DFT results

According to r²SCAN molecular dynamics, the recoil ejection of Ge from the surface of Ge(100)-2×1 fully covered by Cl-Ge-Ge-Cl dimers (kick along the outward normal to Ge, 4 Ge-Ge bonds to the surface, 3.28 Å below the highest atom, 1.28 nm² cell at 0 K, one trajectory at 10.42 eV recoil) has a force pulling the Ge back (at 100.35 fs) of 0.84 eV/Å, a force pulling the Ge back (at 120.03 fs) of 0.84 eV/Å, a force pulling the Ge back (at 141.93 fs) of 1.00 eV/Å, a force pulling the Ge back (at 171.52 fs) of 0.93 eV/Å, a force pulling the Ge back (at 202.78 fs) of 0.65 eV/Å and a force pulling the Ge back (at 238.51 fs) of 0.36 eV/Å.